Simulation summary

| Compound | Case | Functional | Ta-O distance (bond that the reaction breaks) [Å] | Ta-O Mayer bond order (bond that the reaction breaks) | Si-Cl distance (bond that the reaction breaks) [Å] | Si-Cl Mayer bond order (bond that the reaction breaks) | Ta-Cl distance (bond that the reaction forms) [Å] | Ta-Cl Mayer bond order (bond that the reaction forms) |
|---|---|---|---|---|---|---|---|---|
| intermediate in the gas-phase ligand-exchange reaction Ta(CH3O)5 + SiH2Cl2 → Ta(CH3O)4Cl + SiH2ClOCH3 | on the singlet surface, new bonds made with the old ones still present | ωB97X-D3(BJ) | 2.14 | 0.47 | 2.18 | 0.84 | 2.65 | 0.38 |